A substitutional Pt atom in Ge-I (at the measured lattice, charge -1, spin 1/2, about Cs symmetry, nucleus: Ge with 1 Pt at 2.39 Å and 3 Ge at 2.44 to 2.49 Å, 2.39 Å from the atom with the most spin, mean of 2 alike) was studied in PBEsol on HSE06 geometries (remark: not a gapped ground state in this method; sensitive to the k-mesh; rough, as it's sensitive to the k-mesh; the isotropic part lacks core polarization), where its isotropic ⁷³Ge hyperfine coupling a equals -23.4 MHz and its axial ⁷³Ge hyperfine coupling b (A∥ = a + 2b) equals -2.14 MHz.